Compound	System	Theory	Remark	Result
hydroxylated (-111) surface of monoclinic HfO2 with terminal and bridging OH coverages of 2.3 and 2.3 nm⁻², respectively	reaction Ru(tmm)(CO)3 → RuC7H6O3* (in which the surface's O-H bond parts; Ru(tmm)(CO)3 = tricarbonyl(trimethylenemethane)ruthenium) at a full inhibitor layer of (dimethylamino)trimethylsilane (bound by SiMe3(NMe2) + H* → SiC3H9* + C2H7N; 3.1 per nm²), less one molecule per cell,, 1.31 nm² cell, gas at 10 Pa	transition-state theory on r²SCAN+rVV10	not checked against measurements; the reference layer relaxed to a lower form; with estimated vibrations	Ea(from adsorbed state, 250 °C) in the Arrhenius rate law 0.92 eV; base-10 logarithm of the Arrhenius A factor for reaction from the adsorbed precursor state in s⁻¹ at 250 °C 13.1; log10 of the forward rate constant from the adsorbed state (s⁻¹) at 250 °C 4.2; log10 of the backward rate constant (s⁻¹) at 250 °C 4.9; log10 of the forward turnover frequency in s⁻¹ at 250 °C, neglecting the reverse reaction -4.9
NH-covered TiN(111) with one group on every site that the next nitrogen layer would occupy	reaction N-H* + HfCp(NMe2)3 → N-Hf(C5H5)(NMe2)2* + HNMe2 (HfCp(NMe2)3 = (cyclopentadienyl)tris(dimethylamido)hafnium), 0.93 nm² cell, gas at 10 Pa	transition-state theory on optB88-vdW//r²SCAN+rVV10	r2SCAN+rVV10 missed its lab check on sticking probabilities; a higher saddle may lie on the way; crowded by its periodic images; the saddle covers only part of the step	Ea(from adsorbed state, 250 °C) in the Arrhenius rate law 1.77 eV; log10 of the forward rate constant from the adsorbed state (s⁻¹) at 250 °C -7.1; log10 of the backward rate constant (s⁻¹) at 250 °C 9.2; log10 of the reactive uptake coefficient at 250 °C -16.7
clean (110) facet of W	reaction HfCl4 → HfCl3* + Cl* at a full inhibitor layer of 3-hexyne (bound by hexyne → C6H9* + ½ H2; 3.4 per nm²), less one molecule per cell,, 1.48 nm² cell, gas at 10 Pa	transition-state theory on r²SCAN+rVV10	not checked against measurements; from a constrained structure, not a true saddle; the top may be a constrained point on the way into the layer; with estimated vibrations	Ea(from adsorbed state, 250 °C) in the Arrhenius rate law 0.10 eV; base-10 logarithm of the Arrhenius A factor for reaction from the adsorbed precursor state in s⁻¹ at 250 °C 11.6